β-Ga$_2$O$_3$, $\mathrm{C_{O}}$–$\mathrm{Si_{Ga}}$ pair, charge 0, spin 1/2, on the Ga site with 4 O at a mean 1.84 Å and the O site with 3 Ga at a mean 1.87 Å, about C1 symmetry, nucleus: Ga with 3 O at 1.86 to 1.91 Å and 1 C at 1.89 Å, 1.89 Å from the atom with the most spin | HSE06 hybrid DFT (remark: the isotropic part lacks core polarization) | principal ⁶⁹Ga hyperfine value (smallest in size): -167 MHz | principal ⁶⁹Ga hyperfine value (middle in size): -182 MHz | principal ⁶⁹Ga hyperfine value (largest in size): -185 MHz
a shorted capacitor of tetragonal (P4mm) PbTiO3 (001) on SrO-ended SrRuO3(001) and under SrO-ended SrMoO3(001), 17 cation planes thick, ending in TiO2, cubic perovskite SrRuO3 and cubic perovskite SrMoO3 strained to fit the film, abrupt single-domain model, polarized away from the top interface, reached by spontaneous reversal from the opposite polarity, at the interface that the polarization points away from | r2SCAN+rVV10 (remark: not checked against measurements) | areal density of contacts from the film's Ti to the electrode's O: 6.6 per nm² | shortest length of contacts from the film's Ti to the electrode's O: 2.26 Å | mean length of contacts from the film's Ti to the electrode's O: 2.26 Å | areal density of contacts from the film's O to the electrode's Sr: 26.6 per nm² | shortest length of contacts from the film's O to the electrode's Sr: 2.55 Å | mean length of contacts from the film's O to the electrode's Sr: 2.55 Å
fragmentation of surface-bound Si$_3$H$_8$ into SiH$_3$SiH$_2$ and SiH$_3$ adsorbates on Si-terminated TaSi$_2$(10-12) after preadsorption of 6.5 × 10¹⁴ I atoms/cm², 1.53 nm² cell | RPBE//rev-vdW-DF2 (remark: not checked against measurements; the surface itself rearranges; an adsorbed state may be short-lived; it may split as it lands; the layer rearranges into a higher form than its reference, and a lower one may exist; the search may have missed a lower arrangement of the layer) | reaction energy (each species adsorbed separately): 2.75 eV
non-crystalline Ga-Zn oxide of metal composition Ga:Zn = 2:1, O atom (bonded to 2 Ga and 1 Zn; 2.91 Å from the defect) at an O vacancy (charge 0; the missing O was bonded to 3 Ga; nearest metals Ga at 1.6 Å, Ga at 1.7 Å, Zn at 3.4 Å, Zn at 3.4 Å and Ga at 3.5 Å) | r2SCAN meta-GGA (remark: not checked against measurements; a learned potential made the glass; includes a lasting rearrangement of the glass; with the core hole its sign may differ) | initial-state O 1s binding-energy shift (relative to its element's mean in the defect-free film): 0.00 eV | initial-state O 1s binding-energy shift (relative to the same atom without the defect): -0.05 eV
the aqueous cleavage of the Si-Si bond of SiH2-SiH2 in the ring SiH2(SiH2)5 (a cluster model of amorphous silicon) by HF, 3 further explicit waters, etchant at 1 mol/L, associative path | LC-ωPBE-D3(BJ)/SMD//B3LYP-D4 (remark: this method missed its lab check; in ωB97M-V/SMD it lies below a neighboring minimum, so is no barrier from that side) | Gibbs energy of the first transition state relative to the separated reactants (Si-F forms and 2 H transfers, 25 °C): 85.1 kJ/mol
amorphous In-Ga-Zn oxide (In:Ga:Zn = 2:1:2), O atom (bonded to 1 In, 1 Ga and 1 Zn; 3.60 Å from the defect) at an O vacancy (charge +2; the missing O was bonded to 2 In and 1 Ga; nearest metals Ga at 2.0 Å, In at 2.4 Å, In at 2.4 Å, Zn at 3.1 Å and Ga at 3.3 Å) | r2SCAN meta-GGA (remark: such values missed their lab check; a learned potential made the glass) | quadrupole coupling C_Q of ¹⁷O: 5.76 MHz | field-gradient asymmetry η: 0.74
H-terminated Ge(110) (one H per surface Ge atom), etch step (*Ge)(*GeH)2Ge• + CHF3(g) → (*Ge)(*GeH)2GeF + CHF2(g) (the dangling bond taking F from CHF3), 1.36 nm² cell | HSE06-D3(BJ)//r2SCAN+rVV10 (remark: its k-points omit Γ, so the gap may be too wide) | calculated gap of the thin slab with its surface states (before the step): 1.14 eV | highest occupied level of the slab (before the step, relative to vacuum): -5.04 eV | lowest unoccupied level of the slab (before the step, relative to vacuum): -3.90 eV | calculated gap of the thin slab with its surface states (at the transition state): 1.19 eV | calculated gap of the thin slab with its surface states (after the step, with any gaseous product gone): 2.48 eV | highest occupied level of the slab (after the step, with any gaseous product gone, relative to vacuum): -5.36 eV
layered hexagonal (held flat) AlN with Mg on 25% of the cation sites and Hf on 25% of the cation sites, with the dopants confined to every second basal plane, stress-free, Al24Mg12Hf12N48 cell | GGA-PBEsol (remark: not checked against measurements) | energy relative to the wurtzite phase: 28.4 meV per formula unit
hydroxylated w-ZnO(0001) with a bridging OH coverage of 5.6 nm⁻², surface Zn atom (bonded to 4 O; 1.2 Å below the adsorbate-free surface's top heavy atom; one of 3 alike) beside the adsorbed product of the step O-H* + InMe2(dmp) → O-InMe(dmp)* + CH4 (dmp = 3-dimethylaminopropyl), coverage 0.92 per nm² | PBEsol ΔSCF on r2SCAN+rVV10 geometries (remark: its lab check passed, but had no case like this; the slab has an unscreened polarization field; the slab's own field lowers the top's lines by roughly 0.2 eV against the substrate's; its calibration, in a metal, may not carry over; the product may have lower forms) | core-level Zn 2p3/2 binding energy (from the vacuum level of the adsorbate-free surface, calibrated to one measured line): 1024.59 eV
single-silanol-terminated (101) surface of α-cristobalite SiO$_2$ with a hydroxyl density of 4.9 nm⁻², etch step (*O)3SiF + H2O(g) → (*O)2SiF(OH) + *OH (H2O breaking the Si-O back bond; biaxially strained by +4%), 1.76 nm² cell | transition-state theory on rev-vdW-DF2//r2SCAN+rVV10 (remark: r2SCAN+rVV10 missed its lab check on barriers; a higher saddle may lie on the way; the reference surface relaxed to a lower form) | log10 of the rate of crossing the barrier in s⁻¹ (from the gas at 1 Torr, per free site, 25 °C): -11.5 | log10 of the rate of crossing the barrier in s⁻¹ (from the gas at 1 Torr, per free site, 250 °C): -5.7 | log10 of the rate of crossing the barrier in s⁻¹ (from the gas at 1 Torr, per free site, 600 °C): -2.5 | log10 of the rate constant of crossing the barrier in s⁻¹ (from the adsorbed state, 25 °C): -10.3 | log10 of the rate constant of crossing the barrier in s⁻¹ (from the adsorbed state, 250 °C): -0.6 | log10 of the rate constant of crossing the barrier in s⁻¹ (from the adsorbed state, 600 °C): 4.6
Si(100)-(2×1) with coadsorbed OH and H (one pair per dimer, all OH along one edge of the dimer row), band of the Si-O stretch of OH bonded to Si (2 modes per cell) at the reacting site before the step O-H* + O-MoO2Cl* → (O)2MoO2* + HCl (earlier: MoO2Cl2 binds at O-H and loses Cl as HCl), 1.2 nm² cell | rev-vdW-DF2 | mean length of the stretching bonds: 1.675 Å
one adsorbed P atom on an Mo(100) substrate | transition-state theory on r2SCAN+rVV10 with PBEsol's prefactor (remark: this method missed its lab check on barriers; the slab's magnetism may be an artefact) | rate per path of hopping in the easiest direction (25 °C): 2.3e-18 s⁻¹ | rate per path of hopping in the easiest direction (100 °C): 3.1e-12 s⁻¹ | rate per path of hopping in the easiest direction (250 °C): 3e-05 s⁻¹ | rate per path of hopping in the easiest direction (400 °C): 0.23 s⁻¹